Calculated properties

Compound & Case & Method & Remark & Result \\
\hline
dimerized (100) surface of Si$_{0.5}$Ge$_{0.5}$ with (2×1) periodicity and one chlorine atom adsorbed on each dimer atom & Hf atom (bonded to 4 N, and to Cl of the surface) of intact adsorbed Hf(NMe2)4, adsorbed at an areal density of 0.82/nm² & r2SCAN ΔSCF on r2SCAN+rVV10 geometries & its lab check passed, but had no case like this; one random arrangement of the alloy; its calibration, in a metal, may not carry over; at best metastable, as a reacted form is lower; less sure for a transition metal in a compound & core-level Hf 4f7/2 binding energy (from the vacuum level of the adsorbate-free surface, calibrated to one measured line) 21.10 eV \\
monoclinic zirconia & vanadium incorporated on the zirconium sublattice, overall spin moment 1 μB when the defect charge is 0, 2 μB when it is -1 & HSE06 + one-dimensional multiphonon theory & the carrier changes its orbital on the way; the host also self-traps holes; from an extrapolated curve; other routes probably dominate; such values missed their lab check badly, and real capture can be far faster & direct multiphonon capture cross-section at 300 K (hole capture at charge -1) 5.5e-20 cm²; direct multiphonon capture cross-section at 150 K (hole capture at charge -1) 2.1e-20 cm²; direct multiphonon capture cross-section at 450 K (hole capture at charge -1) 2.2e-19 cm²; direct multiphonon capture coefficient at 300 K (hole capture at charge -1) 3.5e-13 cm³/s; activation energy of the capture cross-section near 300 K (hole capture at charge -1) 0.07 eV \\
the reaction CHC(C)OH* → CHC(C)O* + H* on Ir(100) & - & optB88-vdW//rev-vdW-DF2 & the same calculation in rev-vdW-DF2 missed its lab check & activation barrier from the adsorbed reactant 1.35 eV \\
post-reaction complex of the gas-phase protolysis ScHCl$_{2}$ + H$_{2}$ → ScH$_{2}$Cl + HCl & singlet state & PW6B95-D3(BJ)//ωB97X-D3(BJ) & not checked against measurements & enthalpy at 298 K relative to the separated reactants 167.4 kJ/mol \\
alpha-germanium telluride & tungsten incorporated on the germanium sublattice & HSE06 & a further charge may be stable; this method missed its lab check & highest stable charge 1 e; lowest stable charge 0.00 e \\
β-silicon nitride & interstitial tantalum atom, net magnetization 0 μB (q = -1), 1 μB (q = -2), metastable geometry for q = -1 & HSE06 & one charge is never the lowest (negative U); a lower electronic state was found; the same atoms are lower as another defect; such energies were too low in their lab check & vertical emission energy if radiative (electron capture at charge -1) 1.25 eV; vertical photoionization energy (electron release from charge -2) 2.36 eV; vertical emission energy if radiative (hole capture at charge -2) 3.40 eV; vertical photoionization energy (hole release from charge -1) 4.52 eV \\
amorphous mixed oxide of indium, gallium and zinc in the atomic proportions 2:3:1 & O atom (bonded to 1 In and 2 Ga at 1.84 to 2.25 Å), no defects, quench #7 & LAK on r2SCAN geometries & such values missed their lab check; a learned potential made the glass; the sign means little, as η is near 1 & quadrupole coupling C_Q of ¹⁷O -5.22 MHz \\
[Sb(C$_{4}$H$_{4}$O$_{6}$)(OH)$_{4}$]⁻(aq) & octahedral, singlet, ligand bound by 1 alcohol O and 1 carboxyl O, protonated at alcohol O and carboxyl O; ligand, in any protonation state: L-tartrate & B3LYP-D4/C-PCM with 12 explicit outer waters & - & mean bond length from Sb to the ligand's alcohol O 2.012 Å; mean bond length from Sb to the ligand's carboxyl O 2.144 Å; mean bond length from Sb to hydroxide 1.997 Å; number of hydrogen bonds donated to the outer waters 5; number of hydrogen bonds accepted from the outer waters 8 \\
the reaction Ni(CH3CH(CH2)CH3)Cl* + H* → NiCl* + CH3CH(CH3)CH3* on Al-terminated NiAl(100) & - & RPBE//rev-vdW-DF2 & this method puts whole depositions too far uphill & reaction energy (each species adsorbed separately) -0.09 eV \\
H$_{2}$O(ads) → OH(ads) + H(ads) on Ru(0001) at a CH$_{2}$CHCH$_{2}$ precoverage of 2.9 nm⁻² & A = 1.02 nm² & RPBE//rev-vdW-DF2 & any barrier to entering the layer is left out & energy of the transition state relative to the gas-phase reactant 0.83 eV \\
BCl$_{3}$ adsorbed on the clean m-WO$_{3}$(001) surface & adsorbed without dissociation, 0.92/nm² & r2SCAN+rVV10 & - & shortest bond from adsorbate Cl to surface W 2.73 Å; shortest bond from adsorbate B to surface O 1.45 Å; largest change in B-Cl bond length on adsorption 0.250 Å \\
cyclo[CH$_{2}$CH$_{2}$CH$_{2}$CH$_{2}$CH$_{2}$CH] adsorbed on Si/Ti-terminated C54-TiSi$_{2}$(131) (axes a < b < c) & - & r2SCAN+rVV10//rev-vdW-DF2 & the same calculation in rev-vdW-DF2 missed its lab check & formation energy (against CH4(g) and H2(g)) 3.97 eV \\